{"formula": "D019 Co3Pt", "sg": "P63/mmc", "case": "(0001) surface, 4.1 Å film", "xc": "CHGNet 0.3.0 (machine-learned potential)", "surface energy [J/m²]": 1.23}
{"formula": "PtNi2Cu3", "sg": "No. 156", "xc": "MACE-MPA-0 (machine-learned potential)", "volume [Å³ per atom]": 12.5}
{"formula": "TaW3MoN5", "sg": "No. 156", "case": "chlorine-for-nitrogen substitution (ClN) (site 1 of 5), 1 of 20 replaced", "xc": "HSE06 hybrid DFT", "substitution energy [eV]": 5.36}
{"formula": "V2WFe", "sg": "No. 225", "case": "niobium-for-vanadium substitution (Nb_V), 1 of 16 replaced", "xc": "HSE06 hybrid DFT", "substitution energy [eV]": 0.53}